Computed values

With r²SCAN+rVV10, we obtain for a free-standing (-101) film of 8 cation layers cut from monoclinic (P21/c) ZrO2 (with 2 H2O taken up on each face per 35 Å² cell) (remark: not checked against measurements) a mean bond length of O bound to 3 cations (at the surface) of 2.11 Å, a mean Bader charge of O bound to 3 cations (at the surface) of -1.32 e, a mean bond length of OH bound to 1 cation (at the surface) of 2.01 Å, a mean Bader charge of OH bound to 1 cation (at the surface) of -0.68 e, a mean bond length of OH bound to 2 cations (at the surface) of 2.26 Å and a mean Bader charge of OH bound to 2 cations (at the surface) of -0.70 e.
With r²SCAN, we obtain for a Ni interstitial defect (Ni_{i}) in monoclinic HfO2 (P21/c, No. 14) (charge state 0) (remark: such values missed their lab check) an initial-state O 1s binding-energy shift from the perfect crystal (one atom 1.9 Å from the defect's centre, the lower in value of 2 sorts there) of 0.70 eV, an initial-state O 1s binding-energy shift from the perfect crystal (one atom 1.9 Å from the defect's centre, the higher in value of 2 sorts there) of 0.85 eV, an initial-state O 1s binding-energy shift from the perfect crystal (one atom 2.0 Å from the defect's centre) of 0.52 eV, an initial-state O 1s binding-energy shift from the perfect crystal (one atom 2.3 Å from the defect's centre) of 0.15 eV, an initial-state O 1s binding-energy shift from the perfect crystal (one atom 2.8 Å from the defect's centre, the lower in value of 2 sorts there) of -0.20 eV and an initial-state O 1s binding-energy shift from the perfect crystal (mean over 2 atoms 2.8 Å from the defect's centre, the higher in value of 2 sorts there) of 0.04 eV.
Calculations on Hf0.75Zr0.25O2 in the antipolar orthorhombic Pbca structure with a non-compensated O vacancy content of 3.12% (per O site) (relaxed lattice parameters and positions (zero stress), one Hf24Zr8O62 SQS, no configurational averaging) with r²SCAN+rVV10 (remark: not checked against measurements) yield a calculated band gap (counting any defect levels) of 1.83 eV.
Calculations on W substituting for B (W_{B}) in h-BN with DD-RSH-CAM (remark: spin-orbit coupling matters here, and is left out; less sure for a partly filled d or f shell) yield a transition level above valence band (-1/-2) of 6.20 eV and a transition level below conduction band (-1/-2) of 0.53 eV.
Calculations on an O atom (bonded to 1 In and 3 Zn; 2.70 Å from the defect) at interstitial H (charge -1; as H on metal; nearest metals Zn at 1.7 Å, In at 1.9 Å, Zn at 2.6 Å, Zn at 3.4 Å and Ga at 3.4 Å) in a-InGaZnO4 with HSE06 on r²SCAN geometries (remark: such values missed their lab check; a learned potential made the glass; usually not the lowest form at this charge) yield a quadrupole coupling C_Q of ¹⁷O of 1.61 MHz.
Calculations on wurtzite AlN with Mg on 12.5% of the cation sites and Sn on 12.5% of the cation sites (stress-free, one quasi-random Al36Mg6Sn6N48 cell) with HSE (remark: the same calculation in r2SCAN+rVV10 missed its lab check) yield an optical permittivity perpendicular to c of 4.44 and an optical permittivity along c of 4.64.
Calculations on Si:HfO2 in the antipolar Pbca phase, 6.25 cation% Si (in-plane lattice fixed to the polar phase's (001) plane at -2% biaxial strain, most stable orientation of this phase, one Hf30Si2O64 special quasirandom structure) with r²SCAN (remark: not checked against measurements) yield a shortest edge of the pseudocubic cell of 4.897 Å, a middle edge of the pseudocubic cell of 5.093 Å and a longest edge of the pseudocubic cell of 5.192 Å.
With ωB97M-V//r²SCAN+rVV10, we obtain for the reaction O-H* + O-Hf(OMe)3* → (O)2Hf(OMe)2* + MeOH (later ligand exchange; following O-H* + Hf(OMe)4 → O-Hf(OMe)3* + MeOH; the grafted Hf is bonded to one O and two OH of the surface) on a-SiO2 with 4.1 OH/nm² (A = 1.45 nm² per surface cell) (remark: not checked against measurements; one patch of a glass that a learned potential made) a reaction energy (to the separated products) of 0.51 eV, a reaction energy (to the adsorbed products, before desorption) of -0.22 eV and a desorption energy of the gaseous product of 0.73 eV.
Calculations on a single Si adatom on bare Si(100), with buckled dimers (p(2×2)) with r²SCAN+rVV10 (remark: this method missed its lab check on barriers; the search for paths was incomplete; a saddle lies slightly off the traced path; probably depends on the cell's size) yield a hopping diffusion barrier in the easiest direction of 0.757 eV and a hopping diffusion barrier in the second easiest direction of 1.232 eV.
Calculations on Mn substituting for Al (Mn_{Al}) in corundum (Al2O3) (charge state -1, 5 unpaired electrons, free-carrier scattering neglected, defect concentration 1 × 10²⁰ cm⁻³) with PBEsol (partly with r²SCAN force constants) + T-matrix and Boltzmann transport (remark: the same calculation in r2SCAN missed its lab check on dopants that give free carriers; the defect's scattering is probably a little low; leaves out scattering by the defect's spin or reorientation) yield a mean phonon-defect scattering rate from the force-constant change alone (2 THz) of 0.22 ns⁻¹, a mean phonon-defect scattering rate from the force-constant change alone (3 THz) of 1.2 ns⁻¹, a mean phonon-defect scattering rate from the force-constant change alone (4 THz) of 4.4 ns⁻¹, a mean phonon-defect scattering rate from the force-constant change alone (6 THz) of 61 ns⁻¹, a mean phonon-defect scattering rate from the force-constant change alone (8 THz) of 89 ns⁻¹ and a mean phonon-defect scattering rate from the force-constant change alone (12 THz) of 110 ns⁻¹.
Calculations on dissociative electron capture by gaseous GeH2F2 to give GeHF2 + H⁻ with PBE0-D3(BJ)//ωB97X-D3(BJ) (remark: not checked against measurements) yield a thermochemical threshold energy at 0 K of 2.81 eV.
With ωB97M-V//ωB97X-D3(BJ), we obtain for the formation of the BF(NH2)⁺/F⁻ ion pair in electron collisions with free BF2(NH2) molecules (remark: not checked against measurements) a thermochemical threshold energy at 0 K of 11.05 eV.
With HSE, we obtain for a H interstitial defect next to a F interstitial defect (H_{i}–F_{i}) in bixbyite In2O3 (charge +1, spin 1/2, about C1 symmetry, nucleus: In with 6 O at 2.08 to 2.27 Å, 2.27 Å from the atom with the most spin) (remark: the defect's images may have set the spin's place; the isotropic part lacks core polarization) an isotropic ¹¹⁵In hyperfine coupling a of -181 MHz and an axial ¹¹⁵In hyperfine coupling b (A∥ = a + 2b) of -5.67 MHz.
With GGA-PBEsol, we obtain for substitutional Cl at the O site in an amorphous SiO2 stack between W(110) electrodes with 1.8 extra O/nm² (at interface 1, 2.2 Å away from the last atomic plane of the electrode, bonded to 1×Si and 2×W, 8.8×10¹³ cm⁻²) (remark: one site in one model; the defect moves or rebonds away from this site) a number of Bader electrons that the electrode gains from the defect of -0.11 and a Bader charge of the Cl atom of -0.56 e.
Calculations on wurtzite GaN with 16.7% Yb on the cation sublattice (fully relaxed, single Ga40Yb8N48 SQS, single domain) with DFT-LDA (remark: the same calculation in r2SCAN+rVV10 missed its lab check) yield a piezoelectric constant d33 of 7.2 pm/V, a piezoelectric constant d31 of -3.2 pm/V, a piezoelectric constant d15 of -4.1 pm/V and a piezoelectric constant d33,f of a clamped film (along c) of 4.58 pm/V.
With RPBE//r²SCAN+rVV10, we obtain for the reaction Cl* + SiH3* → SiH3Cl (ligand's removal by a reducing agent's fragment; following SiH3Cl → SiH3* + Cl*; the grafted Si is bonded to three Ru of the surface) on Ru(0001) surface, no adsorbates or surface termination groups (A = 1.01 nm² per surface cell) (remark: not checked against measurements; other bonds change too) an activation barrier (from the start of the path) of 0.71 eV and a reverse barrier (from the adsorbed products) of 0.16 eV.
With RPBE//rev-vdW-DF2, we obtain for the reaction SiH4* → SiH3* + H* on Si-terminated C54-TiSi2(111) precovered with 8.8 Br per nm² (1.36 nm² cell) (remark: the surface itself rearranges; the layer rearranges into a lower form than its reference; the layer has a lower arrangement that the search missed; the barrier may be too high, as the path starts above the reactants' lowest state; counts from the reactant's rearranged layer; the top may be too high, as its layer is in a higher form than the reactant's; the search may have missed a lower arrangement of the layer; may include a further rebuilding of the surface; the layer is metastable; the reactant is unbound in this method, so this means little) an activation barrier from the adsorbed reactant of 2.15 eV.
With scalar-relativistic ωB97M-V, we obtain for an isolated neutral C–Rb atom pair (lowest electronic state found, relative to the separated-atom limit) (remark: not checked against measurements) an interaction energy (0.125 Å apart) of 10427.9 eV, an interaction energy (0.15 Å apart) of 7517.0 eV, an interaction energy (0.2 Å apart) of 4342.8 eV, an interaction energy (0.25 Å apart) of 2802.8 eV, an interaction energy (0.3 Å apart) of 1914.8 eV and an interaction energy (0.35 Å apart) of 1323.1 eV.
With HISS, we obtain for Nb on Ga's site in wurtzite GaN (P63mc) (net spin 1 μB at charge +1 and 2 μB at charge 0) (remark: such values missed their lab check) an emission width at 0 K (hole capture at charge 0) of 0.49 eV.
With r²SCAN, we obtain for a Zn atom (bonded to 4 O; 3.56 Å from the defect) at an O vacancy holding two H (charge +2; as one H on metal and a hydroxyl; the missing O was bonded to 3 In and 1 Zn; nearest metals Zn at 2.1 Å, In at 2.1 Å, In at 2.2 Å, In at 2.7 Å and Zn at 2.8 Å) in a-InZnO (In:Zn = 1:3) (remark: such values missed their lab check; a learned potential made the glass) a quadrupole coupling C_Q of ⁶⁷Zn of 20.3 MHz and a field-gradient asymmetry η of 0.68.
Calculations on an added Cu atom in a-WO3 (charge +1, Fermi level at the gap centre, ⟨lowest-energy site⟩ averaged over the simulation cells) with DD-PBE0 on r²SCAN geometries (remark: not checked against measurements; a learned potential made the glass; the glass settled further in some cells) yield a solution energy (against a free Cu atom) of -5.04 eV.
With rev-vdW-DF2, we obtain for the O3 adsorbate on Pt(111) a zero-point energy change on adsorption of 0.02 eV, a net Bader charge on the adsorbate of -0.64 e, a work function change on adsorption (one adsorbate per 1.29 nm²) of 0.24 eV and a highest harmonic wavenumber of the adsorbate of 800 cm-1.
With r²SCAN+rVV10//rev-vdW-DF2, we obtain for CCHCHCCHC* dissociation into CHCCHCHC* and C* on Rh(111) (remark: the same calculation in rev-vdW-DF2 missed its lab check; the slab's lower magnetic state isn't used) an activation barrier from the adsorbed reactant of 1.43 eV.
Calculations on AlH3* → AlH2* + H* on the Al-terminated Al3Ti(110) surface with harmonic transition-state theory on optB88-vdW//rev-vdW-DF2 (remark: the same calculation in rev-vdW-DF2 missed its lab check on barriers) yield a log10 of the forward rate constant in s⁻¹ (200 °C) of 9.8, a log10 of the forward rate constant in s⁻¹ (300 °C) of 10.4, a log10 of the forward rate constant in s⁻¹ (400 °C) of 10.8, a log10 of the backward rate constant in s⁻¹ (300 °C, per site at unit coverages) of 10.9 and a log10 of the reaction probability per collision from the gas (300 °C) of 0.0.
With r²SCAN, we obtain for chromium-doped ZrO2, antipolar orthorhombic phase (Pbca), 6.25% of cation sites doped, 1.56% of oxygen sites vacant as compensation (relaxed lattice parameters and positions (zero stress), one Zr30Cr2O63 SQS, no configurational averaging) (remark: not checked against measurements) an energy relative to the polar Pca21 phase of -1.6 meV per formula unit.
Calculations on the gas-phase dissociative electron attachment e⁻ + V(OiPr) → V⁻ + OiPr with ωB97M-V//ωB97X-D3(BJ) (remark: not checked against measurements) yield a thermochemical threshold energy at 0 K of 3.32 eV.
Calculations on MoCl5 adsorbed on a full inhibitor layer of acetic acid (bound by AcOH → C2H3O2* + ½ H2; 5.6 per nm²), less one molecule per cell, on bare TiN(100) (1.78 nm² cell, gas at 10 Pa) with transition-state theory on r²SCAN+rVV10 (remark: not checked against measurements; with estimated vibrations) yield a log10 of the equilibrium fractional coverage by the intact molecule, ignoring reactions (400 °C) of 0.0.
With r²SCAN, we obtain for a H interstitial defect next to F substituting for O (H_{i}–F_{O}) in B1 MgO (most stable geometry for each charge state) (remark: the pair may not be bound; not checked against measurements) a lowest principal value of the elastic dipole (positive if it expands the crystal) (charge +2, Fermi level at the valence band top) of 5.2 eV, a middle principal value of the elastic dipole (positive if it expands the crystal) (charge +2, Fermi level at the valence band top) of 10.5 eV and a highest principal value of the elastic dipole (positive if it expands the crystal) (charge +2, Fermi level at the valence band top) of 10.7 eV.
With GGA-PBEsol, we obtain for wurtzite AlN co-doped with Sr (8.33% of cation sites) and Hf (8.33% of cation sites) (relaxed lattice parameters and positions (zero stress), one Al40Sr4Hf4N48 SQS, no configurational averaging) a static permittivity perpendicular to c (at fixed strain) of 9.70 and a static permittivity along c (at fixed strain) of 12.24.
With CCSD(T)//ωB97X-D3(BJ), we obtain for H atom elimination from SnHF2 upon gas-phase electron capture to leave the SnF2⁻ anion (remark: not checked against measurements) a thermochemical threshold energy at 0 K of -0.28 eV.
With r²SCAN+rVV10, we obtain for bis(2,4-dimethylpentadienyl)ruthenium adsorbed on a full inhibitor layer of acetylacetone (enol) (bound by Hacac + NH2* → C5H7O2* + NH3; 3.4 per nm²) on amorphous Si3N4 with 4.3 NH2 and 4.3 NH per nm² (1.16 nm² cell) (remark: not checked against measurements; one patch of a glass that a learned potential made; the slab has a lower form) a molecular adsorption energy (negative if bound) of -0.69 eV.
With r²SCAN+rVV10, we obtain for one He atom in GeS2 (amorphous) (most favorable site in one cell, center to nearest glass atom 3.34 Å before insertion, shortest contact after insertion 3.36 Å for He–Ge, no thermal motion) (remark: a learned potential made the glass) a Bader charge of He of -0.02 e, a largest displacement of an atom of the glass of 0.04 Å and a strain energy of the glass of 0.00 eV.